DFT results

Crystal	Symmetry	System	Theory	Substitution energy E_sub [eV]
ZnNiIrNb	I-4m2, No. 119	substitutional Li on the Ni site, site fraction 1/8	r²SCAN	0.40
hafnium trisulphide	P21/m, No. 11	substitutional Bi on the S site (site 3 of 3), site fraction 1/24	rVV10	4.30